Simulation summary

interstitial O in amorphous In-Zn oxide (In:Zn = 1:5), mean over sites
functional: HISS + transition-state theory with r²SCAN prefactors
remark: a learned potential made the glass; not checked against measurements; it may sooner change its charge at most sites; a lower hop is often missed
log10 Γ for the lowest-barrier hop of the O–O bond onto a different pair of O, Γ in s⁻¹, q = 0, 100 °C: -9.7
log10 Γ for the lowest-barrier hop of the O–O bond onto a different pair of O, Γ in s⁻¹, q = 0, 250 °C: -3.2
log10 Γ for the lowest-barrier hop of the O–O bond onto a different pair of O, Γ in s⁻¹, q = 0, 400 °C: 0.5

interstitial H in amorphous In-Ga-Sn-Zn oxide (In:Ga:Sn:Zn = 2:1:1:2), mean over sites
functional: DD-PBE0 + transition-state theory with r²SCAN prefactors
remark: a learned potential made the glass; not checked against measurements
order of magnitude (log10) of the per-second rate at which the proton moves to another O by its lowest-barrier hop at 100 °C, charge state +1: 4.2
order of magnitude (log10) of the per-second rate at which the proton moves to another O by its lowest-barrier hop at 250 °C, charge state +1: 6.7
order of magnitude (log10) of the per-second rate at which the proton moves to another O by its lowest-barrier hop at 400 °C, charge state +1: 8.2

interstitial O in amorphous In-Ga-Zn-O with an In:Ga:Zn atomic ratio of 3:1:2, site mean
functional: HSE06 + transition-state theory with r²SCAN prefactors
remark: a learned potential made the glass; not checked against measurements; it may sooner change its charge at some sites; a lower hop is often missed; leaves out hops that are too fast for the theory, which lowers the mean
log10 ν for the lowest-barrier move of the extra oxide ion, ν in s⁻¹, q = -2, at 100 °C: 3.4
log10 ν for the lowest-barrier move of the extra oxide ion, ν in s⁻¹, q = -2, at 250 °C: 6.1
log10 ν for the lowest-barrier move of the extra oxide ion, ν in s⁻¹, q = -2, at 400 °C: 7.6

O-vacancy defect in low-density a-InGaZnO<sub>4</sub> (5.24 g cm⁻³), site mean
functional: DD-PBE0 + transition-state theory with r²SCAN prefactors
remark: a learned potential made the glass; not checked against measurements; in r2SCAN it would probably ionise first at most sites; a larger cell would probably lower r2SCAN's barrier at most sites
lg(k/s⁻¹) of lowest-barrier vacancy hopping at 100 °C in charge state 0: -7.9
lg(k/s⁻¹) of lowest-barrier vacancy hopping at 250 °C in charge state 0: -1.7
lg(k/s⁻¹) of lowest-barrier vacancy hopping at 400 °C in charge state 0: 1.7

interstitial H in amorphous Sn-Zn oxide (Sn:Zn = 1:2), mean over sites
functional: HSE06 + transition-state theory with r²SCAN prefactors
remark: a learned potential made the glass; not checked against measurements; leaves out hops that are too fast for the theory, which lowers the mean
order of magnitude (log10) of the per-second rate at which the proton moves to another O by its lowest-barrier hop at 100 °C, charge state +1: 5.6
order of magnitude (log10) of the per-second rate at which the proton moves to another O by its lowest-barrier hop at 250 °C, charge state +1: 7.8
order of magnitude (log10) of the per-second rate at which the proton moves to another O by its lowest-barrier hop at 400 °C, charge state +1: 8.8

interstitial O in amorphous In-Ga-Zn-O with an In:Ga:Zn atomic ratio of 2:1:1, site mean
functional: HSE06 + transition-state theory with r²SCAN prefactors
remark: a learned potential made the glass; not checked against measurements; it may sooner change its charge at most sites; a lower hop is often missed
log10 ν for the lowest-barrier move of the extra oxide ion, ν in s⁻¹, q = -2, at 100 °C: 0.7
log10 ν for the lowest-barrier move of the extra oxide ion, ν in s⁻¹, q = -2, at 250 °C: 4.3

interstitial H<sub>2</sub> in a-InGaZnO with In:Ga:Zn = 3:1:1, mean over sites beside voids
functional: HSE06 + transition-state theory with r²SCAN prefactors
remark: a learned potential made the glass; not checked against measurements
log10 of the per-second rate of H<sub>2</sub> relocation over the lowest barrier, 0 charge state, 100 °C: -1.8
log10 of the per-second rate of H<sub>2</sub> relocation over the lowest barrier, 0 charge state, 250 °C: 2.2
log10 of the per-second rate of H<sub>2</sub> relocation over the lowest barrier, 0 charge state, 400 °C: 4.4

interstitial F in amorphous In-Ga-Zn-O with an In:Ga:Zn atomic ratio of 2:1:3, site mean
functional: HSE06 (relaxed in HSE06) + transition-state theory with r²SCAN prefactors
remark: a learned potential made the glass; not checked against measurements; a lower hop is often missed; one hop doesn't show how mobile it is
log₁₀(k/s⁻¹) for the lowest-barrier F hop to another site, q = -1, 100 °C: 0.3
log₁₀(k/s⁻¹) for the lowest-barrier F hop to another site, q = -1, 250 °C: 3.9
log₁₀(k/s⁻¹) for the lowest-barrier F hop to another site, q = -1, 400 °C: 5.9

interstitial H in amorphous In-Ga-Zn-O with an In:Ga:Zn atomic ratio of 10:1:1, site mean
functional: HISS + transition-state theory with r²SCAN prefactors
remark: a learned potential made the glass; not checked against measurements; in r2SCAN it would probably ionise first at some sites
log10 of the hop rate (s⁻¹) for the lowest-barrier H jump between metal atoms, charge state -1, 100 °C: 0.2
log10 of the hop rate (s⁻¹) for the lowest-barrier H jump between metal atoms, charge state -1, 250 °C: 3.9
log10 of the hop rate (s⁻¹) for the lowest-barrier H jump between metal atoms, charge state -1, 400 °C: 6.0

one H substituting for O in amorphous SnO<sub>2</sub>, site mean
functional: HSE06 + transition-state theory with r²SCAN prefactors
remark: a learned potential made the glass; not checked against measurements; in r2SCAN it would probably ionise first at some sites; leaves out hops that are too fast for the theory, which lowers the mean
lg(k/s⁻¹) at 100 °C of the lowest-barrier reaction turning metal-bound H into hydroxyl, q = +1: 1.7
lg(k/s⁻¹) at 250 °C of the lowest-barrier reaction turning metal-bound H into hydroxyl, q = +1: 5.0
lg(k/s⁻¹) at 400 °C of the lowest-barrier reaction turning metal-bound H into hydroxyl, q = +1: 6.9

interstitial H in amorphous In-Ga-O with an In/Ga atomic ratio of 1/2, site mean
functional: DD-PBE0 + transition-state theory with r²SCAN prefactors
remark: a learned potential made the glass; not checked against measurements; leaves out hops that are too fast for the theory, which lowers the mean
order of magnitude (log10) of the per-second rate at which the proton moves to another O by its lowest-barrier hop at 250 °C, charge state +1: 5.9
order of magnitude (log10) of the per-second rate at which the proton moves to another O by its lowest-barrier hop at 400 °C, charge state +1: 7.5

interstitial H in amorphous In-W-Zn-O with an In:W:Zn atomic ratio of 3:1:2, site mean
functional: HISS + transition-state theory with r²SCAN prefactors
remark: a learned potential made the glass; not checked against measurements
order of magnitude (log10) of the per-second rate at which the proton moves to another O by its lowest-barrier hop at 100 °C, charge state +1: 3.3
order of magnitude (log10) of the per-second rate at which the proton moves to another O by its lowest-barrier hop at 250 °C, charge state +1: 6.0
order of magnitude (log10) of the per-second rate at which the proton moves to another O by its lowest-barrier hop at 400 °C, charge state +1: 7.6